Simulation summary

* the reaction N2H4* → 2 NH2* on Ru(0001) precovered with 11.8 O per nm², 1.02 nm² cell: rev-vdW-DF2 (remark: this method missed its lab check on clean surfaces' barriers; the layer rearranges into a higher form than its reference, and a lower one may exist; any barrier to entering the layer is left out) E$_a$,app (from the gas-phase reactant) -0.47 eV
* reaction RhCp(CO)2* → Rh(cyclo[CCHCHCHCH])(CO)2* + H* on Rh(111) precovered with 10.2 O per nm², cell cross-section 1.57 nm^2: RPBE//rev-vdW-DF2 E$_a$,app (from the gas-phase reactant) 2.15 eV, difference in gas-referenced transition-state energy between the covered and clean surfaces (covered − clean) 2.40 eV